{"formula": "tetragonal CaNi4B4", "sg": "No. 86", "xc": "DFT (r2SCAN)", "shear strain at the peak stress [%]": 25, "ideal shear strength of the (001) planes along a [GPa]": 11.6}
{"formula": "monoclinic YMn4B4", "sg": "No. 13", "xc": "DFT (r2SCAN)", "shear strain at the peak stress [%]": 20, "ideal shear strength of the (001) planes along a [GPa]": 12.3}
{"formula": "EuGe2-type calcium disilicide", "xc": "DFT (r2SCAN)", "shear strain at the peak stress [%]": 25, "ideal shear strength of the (001) planes along a [GPa]": 4.75}
{"formula": "rhombohedral PaUC2", "sg": "No. 166", "xc": "DFT (r2SCAN)", "shear strain at the peak stress [%]": 30, "ideal shear strength of the (001) planes along a [GPa]": 16.3}
{"formula": "rhombohedral KPaAs2", "sg": "No. 166", "xc": "DFT (r2SCAN)", "shear strain at the peak stress [%]": 15, "ideal shear strength of the (001) planes along a [GPa]": 1.85}
{"formula": "rhombohedral Ti5Ga2C3", "sg": "No. 166", "xc": "DFT (r2SCAN)", "shear strain at the peak stress [%]": 12, "ideal shear strength of the (001) planes along a [GPa]": 10.05}
{"formula": "rhombohedral UTaC2", "sg": "No. 166", "xc": "DFT (r2SCAN)", "shear strain at the peak stress [%]": 22, "ideal shear strength of the (001) planes along a [GPa]": 27.3}
{"formula": "tetragonal Ta4N5", "sg": "No. 87", "xc": "DFT (r2SCAN)", "shear strain at the peak stress [%]": 30, "ideal shear strength of the (001) planes along a [GPa]": 27.9}